Computed values

At the LDA level, the (100) surface of NiCuAl [Imm2] (5.5 Å film) shows an E_vac − EF of 4.27 eV.